| Crystal | Symmetry | Theory | Long-wavelength refractive index | Electronic dielectric constant | Refractive index at a wavelength of 589 nm | Static electronic birefringence | Birefringence at a wavelength of 589 nm | Photon energy hν at the 1 per micron onset of direct absorption [eV] |
|---|---|---|---|---|---|---|---|---|
| rubidium cobalt platinum sulfide (Rb2Co2PtS4) | Fmmm, No. 69 | r²SCAN shifted to the HSE06 gap | 2.42 | 5.88 | 2.73 | 0.265 | 0.322 | 2.26 |